First-principles data

Q: What does DFT-PBEsol give for In3GaAl2P2As4 (space group P1)?
A: The conduction-band effective mass is 0.06 m₀.

Task: estimate the PBEsol+D3(BJ) result for a two-dimensional structure of 1T-SnSe2 (space group P-3m1) (1L nanosheet).
Answer: conduction-band effective mass 0.31 m₀

Q: What does DFT (LDA) give for a sheet of Ga2TeSe (space group R3m) (1 layer)?
A: The conduction-band effective mass is 0.15 m₀.

Task: estimate the non-SCC DFTB+LJ (tight binding) result for a two-dimensional structure of rhombohedral BN (4 layers thick).
Answer: conduction-band effective mass 0.54 m₀

Task: estimate the DFT-PBE result for ordered ScGa0.5Al0.5O3 (space group R3).
Answer: conduction-band effective mass 0.61 m₀

Q: What does rev-vdW-DF2 give for a two-dimensional structure of orthorhombic SnSe (space group Pnma) (2 layers thick)?
A: The conduction-band effective mass is 0.14 m₀.

Task: estimate the DFT-r2SCAN result for TlIn3S4 (space group I-42m).
Answer: conduction-band effective mass 0.56 m₀

Q: What does DFT-PBEsol give for RbBSe3 (space group P2_1/c)?
A: The conduction-band effective mass is 0.89 m₀.

Q: What does rev-vdW-DF2 give for H5As2PO10 (space group P-1)?
A: The conduction-band effective mass is 0.57 m₀.

Q: What does r2SCAN+D3(BJ) give for a sheet of 3R-MoS2 (space group R3m) (2 layers)?
A: The conduction-band effective mass is 0.44 m₀.

Q: What does GLLB-SC give for ordered Si1.5Ge1.5N4 (space group C2)?
A: The conduction-band effective mass is 0.33 m₀.

Task: estimate the SCAN result for ScIn2Y3Al6N12 (space group P31m).
Answer: conduction-band effective mass 0.27 m₀

Task: estimate the rSCAN result for NaMgVO4 (space group Cmcm).
Answer: conduction-band effective mass 5.36 m₀

Task: estimate the r2SCAN+D3(BJ) result for a sheet of MoSeTe (space group P-3m1) (1 layer).
Answer: conduction-band effective mass 0.57 m₀

Q: What does PBE+D3(BJ) give for ordered W0.75Mo0.25Se0.75S0.75Te0.5 (space group Pm)?
A: The conduction-band effective mass is 0.61 m₀.

Task: estimate the DFT-PBE result for a two-dimensional structure of ordered W0.5Mo0.5O3 (space group Pm) (1L nanosheet).
Answer: conduction-band effective mass 0.53 m₀

Q: What does DFT-PBE give for ordered Hf0.5Zr0.5SnS4 (space group C222)?
A: The conduction-band effective mass is 0.63 m₀.

Task: estimate the PBE+D3 result for Mg2ZnCd3O6 (space group Cm).
Answer: conduction-band effective mass 0.16 m₀

Task: estimate the PBE+D3 result for CdSnO3 (space group C2/m).
Answer: conduction-band effective mass 0.14 m₀

Task: estimate the r2SCAN+rVV10 result for GeSb2Se4 (space group R3m).
Answer: conduction-band effective mass 0.18 m₀

Q: What does DFT-PBE give for a two-dimensional structure of HfSSe (space group P3m1) (1L nanosheet)?
A: The conduction-band effective mass is 0.37 m₀.

Task: estimate the DFT-PBE result for LaLuAl2O6 (space group I-42m).
Answer: conduction-band effective mass 0.73 m₀

Task: estimate the DFT-PBEsol result for YTaO4 (space group P2_1/c).
Answer: conduction-band effective mass 0.63 m₀

Task: estimate the PBEsol+D3 result for K2AgSbCl6 (space group Fm-3m).
Answer: conduction-band effective mass 0.35 m₀